Simulation summary

compound	space group	case	method	computed bandgap energy [eV]
Hf5Zr5Pt6	Amm2	+1.5% biaxial strain in the (001) plane	r²SCAN	0.00